First-principles data

| Formula | Symmetry | System | Method | Remark | Result |
|---|---|---|---|---|---|
| Rh(111) with adsorbed CH2C(OH)CHCO | - | - | RPBE//rev-vdW-DF2 | the same calculation in rev-vdW-DF2 missed its lab check on binding energies | harmonic free energy of adsorption at 10 Pa (200 °C) 0.20 eV; harmonic free energy of adsorption at 10 Pa (300 °C) 0.52 eV; harmonic free energy of adsorption at 10 Pa (400 °C) 0.83 eV |
| gas-phase dissociation PhPO3H2⁻ → C6H6O2P⁻ (SMILES O=[P](O)c1ccccc1) + OH | - | parent molecule: phenylphosphonic acid | ωB97M-V//ωB97X-D3(BJ) | not checked against measurements; the ion is at best metastable | dissociation energy at 0 K 2.83 eV |
| two-atom system of uncharged Cl and Co in free space | - | unrestricted formalism, lowest electronic state obtained | scalar-relativistic r²SCAN | - | net number of unpaired spins (0.5 Å apart) 0.00; net number of unpaired spins (0.6 Å apart) 0.00; net number of unpaired spins (0.7 Å apart) 0.00; net number of unpaired spins (0.8 Å apart) 0.00; net number of unpaired spins (0.9 Å apart) 0.00; net number of unpaired spins (1 Å apart) 2 |
| low-density a-InGaZnO4 model with ρ = 5.24 g·cm⁻³ | - | O atom (bonded to 2 In, 1 Ga and 1 Zn; 2.79 Å from the defect) at an O vacancy (charge +2; the missing O was bonded to 2 In and 2 Zn; nearest metals Zn at 2.3 Å, In at 2.5 Å, Zn at 3.1 Å, Ga at 3.3 Å and In at 3.3 Å) | DFT (r2SCAN) | not checked against measurements; a learned potential made the glass; without the cell's charged background, about 0.2 eV higher per unit of positive charge; with the core hole its sign may differ | initial-state O 1s binding-energy shift (relative to its element's mean in the defect-free film) 0.57 eV; initial-state O 1s binding-energy shift (relative to the same atom without the defect) 0.06 eV |
| gaseous IrF2(NH2)⁺ | - | doublet, cation of: amidodifluoroiridium | ωB97X-D3(BJ) | - | zero-point energy 0.865 eV; lowest harmonic wavenumber 192 cm-1; highest harmonic wavenumber 3562 cm-1 |
| MoOCl2_ads → MoOCl_ads + Cl_ads on silicon-terminated tetragonal MoSi2(112) | - | - | optB88-vdW//rev-vdW-DF2 | this method puts whole depositions too far uphill | reaction energy (each species adsorbed separately) -0.78 eV |
| bare Ru(0001) | - | reaction Ru(EtCp)2 → C14H17Ru* + H* (by C-H scission; Ru(EtCp)2 = bis(ethylcyclopentadienyl)ruthenium) at a full inhibitor layer of isopropanol (bound by iPrOH → C3H7O* + ½ H2; 3.8 per nm²), less one molecule per cell,, 1.57 nm² cell, gas at 10 Pa | transition-state theory on r²SCAN+rVV10 | not checked against measurements; a lower path may exist; assumes that the H is carried off; the inhibitors move aside, over an unknown barrier; the top may be a constrained point on the way into the layer; with estimated vibrations | log10 of the net rate per site in s⁻¹, ignoring competing reactions (150 °C) -5.1; log10 of the net rate per site in s⁻¹, ignoring competing reactions (250 °C) -4.4; log10 of the net rate per site in s⁻¹, ignoring competing reactions (350 °C) -3.9 |
| H⁻ + AlH2(PH3)⁺ ion-pair channel of gas-phase AlH3(PH3) under electron impact | - | - | r²SCAN-D4//ωB97X-D3(BJ) | not checked against measurements | thermochemical threshold energy at 0 K 8.80 eV |
| two-atom system of uncharged V and Te in free space | - | lowest electronic state found, relative to the separated-atom limit | scalar-relativistic r²SCAN | not checked against measurements; r2SCAN's free V atom has a configuration that isn't the lowest in CCSD(T) | interaction energy (1.6 Å apart) 12.54 eV; interaction energy (1.8 Å apart) 3.121 eV; interaction energy (2 Å apart) -1.169 eV; interaction energy (2.2 Å apart) -2.868 eV |
| cleavage of the CrO2I–I bond in gas-phase CrO2I2 | - | - | CCSD(T)//ωB97X-D3(BJ) | not checked against measurements; some of this molecule's thresholds have a large triples correction; spin-contaminated | bond dissociation energy at 0 K 2.28 eV |
| the fcc Al(111) / 4 atomic planes of hcp Ru(0001) / fcc Al(111) junction | - | listed from the bottom up, strained by up to 3%, close-packed rows parallel, the two leads aligned | PBEsol + Landauer transport | the same calculation in r2SCAN missed its lab check on sharp joins of pure metals; an idealized interface | specific resistance 1.41 fΩ m²; mean electron reflection probability 68.1 %; Landauer conductance per area 0.4812 ×10¹⁵ S/m² |
| pristine Cu(111) | - | C atom (bonded to 3 H and N) of intact adsorbed MeNHNH2, adsorbed at an areal density of 1.14/nm² | r²SCAN ΔSCF on r²SCAN+rVV10 geometries | its lab check passed, but had no case like this; the hole is probably overscreened in this small cell | core-level C 1s binding energy (from the Fermi level, calibrated to one measured line) 286.58 eV |
| gas-phase reaction SiCl(OMe)3 → Si(OMe)3 + Cl | - | - | a collision-limit estimate on CCSD(T)//PBE0-D3(BJ) | not checked against measurements | log10 of an upper bound on the high-pressure rate constant in s⁻¹ (200 °C) -37.7; log10 of an upper bound on the high-pressure rate constant in s⁻¹ (300 °C) -28.1; log10 of an upper bound on the high-pressure rate constant in s⁻¹ (400 °C) -21.4 |
| F-covered Al(111) at a coverage of 21.8 F atoms/nm², starting from the clean surface | - | reaction 1/2 F2(g) → F(surface), 0.83 nm² surface cell | RPBE//r²SCAN+rVV10 | r2SCAN+rVV10 missed its lab check; a rebuilt layer, which a real surface needn't reach | mean reaction energy (from zero up to this coverage) -4.18 eV; mean reaction energy (from 14.5 per nm² up to this coverage) -4.25 eV |
| hydroxylated α-cristobalite SiO2(101) with 4.9 single silanols per nm² | - | etch step (*O)2SiF2 + H2O(g) → (*O)SiF2(OH) + *OH (H2O breaking the Si-O back bond; once the site has reacted with 1 HF), 1.63 nm² surface cell | transition-state theory on HSE06-D3(BJ)//r²SCAN+rVV10 | r2SCAN+rVV10 missed its lab check on barriers; a higher saddle may lie on the way | log10 of the rate of crossing the barrier in s⁻¹ (from the gas at 1 Torr, per free site, 25 °C) -10.4; log10 of the rate of crossing the barrier in s⁻¹ (from the gas at 1 Torr, per free site, 250 °C) -5.3; log10 of the rate of crossing the barrier in s⁻¹ (from the gas at 1 Torr, per free site, 600 °C) -2.4; log10 of the rate constant of crossing the barrier in s⁻¹ (from the adsorbed state, 25 °C) -10.3; log10 of the rate constant of crossing the barrier in s⁻¹ (from the adsorbed state, 250 °C) -0.7; log10 of the rate constant of crossing the barrier in s⁻¹ (from the adsorbed state, 600 °C) 4.4 |
| a-In–Ga–Zn–O with cation ratio In:Ga:Zn = 1:3:2 | - | Zn atom (bonded to 4 O at 1.88 to 2.27 Å), undefected host, quenched structure no. 2 | r²SCAN with semicore states | such values missed their lab check; a learned potential made the glass | quadrupole coupling C_Q of ⁶⁷Zn 52.0 MHz |
| HfZrO4 | Cmmm | Si on Zr's site | DFT (r2SCAN) | this charge state isn't settled | Bader charge of the Si atom (defect charge -1) 3.25 e |
| bare Mo(110) versus methylated amorphous SiO2 (a model of SiOCH), with 2.8 Si-CH3 and 1.4 OH per nm² | - | initial uptake of MoO2Cl2 after the inhibitor bis(dimethylamino)dimethylsilane (100 Pa; a full layer wherever it stays), precursor at 10 Pa | transition-state theory on rev-vdW-DF2//r²SCAN+rVV10 (no better than guessing on published processes) | this method missed its lab check on sticking probabilities; first steps on ideal surfaces, not a film's selectivity; one patch of a glass that a learned potential made; the slab may have a lower form; this approach missed its lab check on selectivity; uptake on Mo(110) is rough | log10 of the uptake rate on Mo(110) over that on SiOCH (250 °C) 10.8; log10 of the uptake rate on Mo(110) over that on SiOCH (400 °C) 9.3; log10 of the uptake rate on Mo(110) over that on SiOCH (550 °C) 8.0 |
| H2O + SiBr(SiH3)3 → HBr + Si(OH)(SiH3)3 (in water) | - | non-ionized species at 1 mol·L⁻¹ in pure water, solvent not modeled explicitly | PBE0-D3(BJ)/SMD//B3LYP-D4 | checked against only a few measurements | Gibbs energy of reaction at 25 °C 33.8 kJ/mol |
| the transition state of the gas-phase protolysis Ni(CH2CHCH2)Cp + HI → Ni(CH2CHCH2)I + CpH | - | singlet path | ωB97X-D3(BJ) | - | H-C distance (forming bond) 1.38 Å; H-C Mayer bond order (forming bond) 0.44 |
| wurtzite GaN | P63mc | Ge on N's site, charge 0, spin 1/2, about C1 symmetry, nucleus: Ga with 4 N at 1.93 to 1.95 Å, 4.94 Å from the atom with the most spin | DD-PBE0 on HSE06 geometries | - | quadrupole coupling eQVzz/h of ⁶⁹Ga -4.06 MHz; net spin on the atom (in its Voronoi cell) 0.006 electrons |
| β-silicon nitride | - | Sn diffusing interstitially, path: the lowest for long-range travel along one line, charge 0 | hybrid DFT (HSE06) | not checked against measurements | migration barrier 0.08 eV; migration volume (positive if pressure raises the barrier) -0.4 Å³; slope of the migration barrier with tensile biaxial strain in the (001) plane -7 meV/%; slope of the migration barrier with tensile strain under uniaxial stress along [100] -2 meV/% |
| polar orthorhombic (Pca21) Hf0.5Zr0.5O2 with Ce on 12.5% of the cation sites | - | (111) film, 0% biaxial strain, Hf14Zr14Ce4O64 SQS cell, single domain, axis 1 = long axis, axis 3 ∥ P (fluorite reference) | DFT-PBEsol | not checked against measurements | piezoelectric constant e33 -1.44 C/m²; piezoelectric constant e31 -1.32 C/m²; piezoelectric constant e32 -1.40 C/m²; piezoelectric constant e15 -0.14 C/m²; piezoelectric constant e24 0.73 C/m² |
| gas-phase reaction Ga(NMe2)3 + NH3 → Ga(NH2)(NMe2)2 + HNMe2 | - | - | r²SCAN-D4//PBE0-D3(BJ) | not checked against measurements; the saddle lies below the separated products; the barrier from the reactants' complex may be much higher | activation enthalpy at 298 K (one step, from separated reactants) -12.2 kJ/mol |